According to LAK, HfVO4 (R-3m) has a magnetization M of 0.17 μB/atom.